Calculated properties

Task: estimate the DFT-HSE06 result for a Li atom occupying a Si lattice site (Li_Si) in zirconium(IV) silicate (ZrSiO4) (I4_1/amd) (atoms exchanged with reservoirs of the pure elements) (remark: not checked against measurements).
Answer: formation energy with the Fermi level at midgap 6.20 eV, stable charge state q at midgap EF -3 e, formation energy at the VBM for charge state +2 6.08 eV, formation energy at the VBM for charge state +1 7.45 eV, formation energy at the VBM for charge state 0 9.25 eV and formation energy at the VBM for charge state -3 15.89 eV

Q: What does rev-vdW-DF2 with HSE06 band edges give for Ta on Mg's site in MgZnSe2 (P-4m2) (an ordered alloy, with the pure elements as reservoirs) (remark: not checked against measurements)?
A: The formation energy with the Fermi level at midgap is 3.58 eV and the stable charge state q at midgap EF is 2 e.